Calculated properties

amorphous W53Pt24Si18Ni5 by r2SCAN (remark: a learned potential made the glass) → elastic modulus (E) 160.843 GPa